First-principles data

Within r2SCAN, a (1 0 0)-oriented tetragonal CrRhTi2 surface in P4/mmm, #123 (outermost layer CrRh, subsurface 2 Ti and, on the other side, outermost layer 2 Ti, subsurface CrRh) is found to have a mean surface energy of 2.47 J/m² and a mean tensile surface stress averaged over directions of 2.1 N/m.